When La2Au4GaSn3 (space group P-4m2, No. 115) is calculated with r2SCAN meta-GGA, the plasma frequency is 4.71 eV, the rms Fermi velocity is 7.39 ×10⁵ m/s, the resistivity times mean free path is 17.3 ×10⁻¹⁶ Ω m², the lowest plasma frequency is 3.82 eV, the highest plasma frequency is 5.10 eV and the resistivity times mean free path along best axis is 14.8 ×10⁻¹⁶ Ω m². When Sc5Ni2Ir (space group I4/mcm, No. 140) is calculated with r2SCAN meta-GGA, the plasma frequency is 2.11 eV, the rms Fermi velocity is 1.76 ×10⁵ m/s, the resistivity times mean free path is 22.4 ×10⁻¹⁶ Ω m², the lowest plasma frequency is 1.76 eV, the highest plasma frequency is 2.27 eV and the resistivity times mean free path along best axis is 20.6 ×10⁻¹⁶ Ω m². We ran r2SCAN meta-GGA on La2Pd4GaSi3 (space group P-4m2, No. 115) and found that its plasma frequency is 4.26 eV, its rms Fermi velocity is 4.86 ×10⁵ m/s, its resistivity times mean free path is 14.1 ×10⁻¹⁶ Ω m², its lowest plasma frequency is 2.80 eV, its highest plasma frequency is 4.82 eV and its resistivity times mean free path along best axis is 11.0 ×10⁻¹⁶ Ω m². We ran r2SCAN meta-GGA on La2RuGa12 (space group P4/nbm, No. 125) and found that its plasma frequency is 3.77 eV, its rms Fermi velocity is 6.64 ×10⁵ m/s, its resistivity times mean free path is 25.7 ×10⁻¹⁶ Ω m², its lowest plasma frequency is 1.71 eV, its highest plasma frequency is 4.45 eV and its resistivity times mean free path along best axis is 18.8 ×10⁻¹⁶ Ω m². We ran r2SCAN meta-GGA on LaRh3Sb (space group Imma, No. 74) and found that its plasma frequency is 3.57 eV, its rms Fermi velocity is 4.61 ×10⁵ m/s, its resistivity times mean free path is 18.7 ×10⁻¹⁶ Ω m², its lowest plasma frequency is 3.28 eV, its highest plasma frequency is 3.95 eV and its resistivity times mean free path along best axis is 16.3 ×10⁻¹⁶ Ω m². We ran r2SCAN meta-GGA on Hf2Se3 (space group Cc, No. 9) and found that its plasma frequency is 3.02 eV, its rms Fermi velocity is 4.30 ×10⁵ m/s, its resistivity times mean free path is 23.8 ×10⁻¹⁶ Ω m², its lowest plasma frequency is 1.16 eV, its highest plasma frequency is 3.70 eV and its resistivity times mean free path along best axis is 16.6 ×10⁻¹⁶ Ω m². When MgRh2Ge (space group P4/mmm, No. 123) is calculated with r2SCAN meta-GGA, the plasma frequency is 3.47 eV, the rms Fermi velocity is 3.83 ×10⁵ m/s, the resistivity times mean free path is 21.2 ×10⁻¹⁶ Ω m², the lowest plasma frequency is 2.98 eV, the highest plasma frequency is 4.29 eV and the resistivity times mean free path along best axis is 13.4 ×10⁻¹⁶ Ω m². When Sr2AgIn3Al4 (space group P-4m2, No. 115) is calculated with r2SCAN meta-GGA, the plasma frequency is 4.14 eV, the rms Fermi velocity is 7.66 ×10⁵ m/s, the resistivity times mean free path is 23.3 ×10⁻¹⁶ Ω m², the lowest plasma frequency is 1.71 eV, the highest plasma frequency is 4.93 eV and the resistivity times mean free path along best axis is 16.8 ×10⁻¹⁶ Ω m². We ran r2SCAN meta-GGA on Zr6Zn5Al (space group Immm) and found that its plasma frequency is 2.89 eV, its rms Fermi velocity is 3.29 ×10⁵ m/s, its resistivity times mean free path is 20.9 ×10⁻¹⁶ Ω m², its lowest plasma frequency is 2.80 eV, its highest plasma frequency is 2.97 eV and its resistivity times mean free path along best axis is 20.1 ×10⁻¹⁶ Ω m². When Ba3In2Si4 (space group C2/m) is calculated with r2SCAN meta-GGA, the plasma frequency is 1.70 eV, the rms Fermi velocity is 4.04 ×10⁵ m/s, the resistivity times mean free path is 74.3 ×10⁻¹⁶ Ω m², the lowest plasma frequency is 1.13 eV, the highest plasma frequency is 2.22 eV and the resistivity times mean free path along best axis is 48.9 ×10⁻¹⁶ Ω m². We ran r2SCAN meta-GGA on CaLa2MgCo (space group P4/mmm, No. 123) and found that its plasma frequency is 3.18 eV, its rms Fermi velocity is 3.92 ×10⁵ m/s, its resistivity times mean free path is 21.2 ×10⁻¹⁶ Ω m², its lowest plasma frequency is 2.86 eV, its highest plasma frequency is 3.33 eV and its resistivity times mean free path along best axis is 19.7 ×10⁻¹⁶ Ω m². We ran r2SCAN meta-GGA on Zr2TaMn (space group P4mm, No. 99) and found that its plasma frequency is 4.24 eV, its rms Fermi velocity is 3.48 ×10⁵ m/s, its resistivity times mean free path is 10.1 ×10⁻¹⁶ Ω m², its lowest plasma frequency is 3.57 eV, its highest plasma frequency is 4.54 eV and its resistivity times mean free path along best axis is 8.87 ×10⁻¹⁶ Ω m². When Mg2Au2Sn (space group P4/mbm, No. 127) is calculated with r2SCAN meta-GGA, the plasma frequency is 6.84 eV, the rms Fermi velocity is 11.3 ×10⁵ m/s, the resistivity times mean free path is 12.4 ×10⁻¹⁶ Ω m², the lowest plasma frequency is 6.63 eV, the highest plasma frequency is 7.23 eV and the resistivity times mean free path along best axis is 11.3 ×10⁻¹⁶ Ω m². We ran r2SCAN meta-GGA on La8Y2Mg (space group C2/m, No. 12) and found that its plasma frequency is 2.30 eV, its rms Fermi velocity is 2.34 ×10⁵ m/s, its resistivity times mean free path is 23.4 ×10⁻¹⁶ Ω m², its lowest plasma frequency is 2.10 eV, its highest plasma frequency is 2.54 eV and its resistivity times mean free path along best axis is 19.5 ×10⁻¹⁶ Ω m². When TiPdCuSn (space group F-43m, No. 216) is calculated with r2SCAN meta-GGA, the plasma frequency is 4.20 eV, the rms Fermi velocity is 4.77 ×10⁵ m/s and the resistivity times mean free path is 13.5 ×10⁻¹⁶ Ω m². We ran r2SCAN meta-GGA on CoSn4 (space group Fdd2) and found that its plasma frequency is 3.62 eV, its rms Fermi velocity is 4.97 ×10⁵ m/s, its resistivity times mean free path is 20.3 ×10⁻¹⁶ Ω m², its lowest plasma frequency is 2.97 eV, its highest plasma frequency is 4.38 eV and its resistivity times mean free path along best axis is 14.5 ×10⁻¹⁶ Ω m². We ran r2SCAN meta-GGA on BaAgRu2O8 (space group C2/m, No. 12) and found that its plasma frequency is 0.81 eV, its rms Fermi velocity is 0.96 ×10⁵ m/s, its resistivity times mean free path is 78.9 ×10⁻¹⁶ Ω m², its lowest plasma frequency is 0.48 eV, its highest plasma frequency is 1.15 eV and its resistivity times mean free path along best axis is 42.2 ×10⁻¹⁶ Ω m². When Zr3Bi (space group I-4, No. 82) is calculated with r2SCAN meta-GGA, the plasma frequency is 1.24 eV, the rms Fermi velocity is 1.56 ×10⁵ m/s, the resistivity times mean free path is 52.7 ×10⁻¹⁶ Ω m², the lowest plasma frequency is 1.10 eV, the highest plasma frequency is 1.48 eV and the resistivity times mean free path along best axis is 38.6 ×10⁻¹⁶ Ω m². We ran r2SCAN meta-GGA on LaPt6Ge3Si (space group P-6m2, No. 187) and found that its plasma frequency is 2.74 eV, its rms Fermi velocity is 4.54 ×10⁵ m/s, its resistivity times mean free path is 34.2 ×10⁻¹⁶ Ω m², its lowest plasma frequency is 2.43 eV, its highest plasma frequency is 3.28 eV and its resistivity times mean free path along best axis is 21.0 ×10⁻¹⁶ Ω m². We ran r2SCAN meta-GGA on Nb2PdPt3 (space group Pmm2, No. 25) and found that its plasma frequency is 6.08 eV, its rms Fermi velocity is 6.25 ×10⁵ m/s, its resistivity times mean free path is 8.72 ×10⁻¹⁶ Ω m², its lowest plasma frequency is 3.52 eV, its highest plasma frequency is 8.01 eV and its resistivity times mean free path along best axis is 5.17 ×10⁻¹⁶ Ω m². We ran r2SCAN meta-GGA on YMg3Ag (space group P21/m) and found that its plasma frequency is 3.54 eV, its rms Fermi velocity is 4.68 ×10⁵ m/s, its resistivity times mean free path is 20.2 ×10⁻¹⁶ Ω m², its lowest plasma frequency is 3.05 eV, its highest plasma frequency is 3.94 eV and its resistivity times mean free path along best axis is 16.8 ×10⁻¹⁶ Ω m². We ran r2SCAN meta-GGA on Ca8Rh2Zn (space group Cm, No. 8) and found that its plasma frequency is 2.33 eV, its rms Fermi velocity is 3.38 ×10⁵ m/s, its resistivity times mean free path is 32.6 ×10⁻¹⁶ Ω m², its lowest plasma frequency is 2.29 eV, its highest plasma frequency is 2.38 eV and its resistivity times mean free path along best axis is 30.6 ×10⁻¹⁶ Ω m². We ran r2SCAN meta-GGA on Y2Pt4Ga3Sn (space group P-4m2, No. 115) and found that its plasma frequency is 4.31 eV, its rms Fermi velocity is 6.36 ×10⁵ m/s, its resistivity times mean free path is 17.2 ×10⁻¹⁶ Ω m², its lowest plasma frequency is 3.52 eV, its highest plasma frequency is 4.65 eV and its resistivity times mean free path along best axis is 14.3 ×10⁻¹⁶ Ω m². We ran r2SCAN meta-GGA on Pd9PtAg2 (space group P4/mmm, No. 123) and found that its plasma frequency is 5.22 eV, its rms Fermi velocity is 3.75 ×10⁵ m/s, its resistivity times mean free path is 8.83 ×10⁻¹⁶ Ω m², its lowest plasma frequency is 5.13 eV, its highest plasma frequency is 5.27 eV and its resistivity times mean free path along best axis is 8.77 ×10⁻¹⁶ Ω m².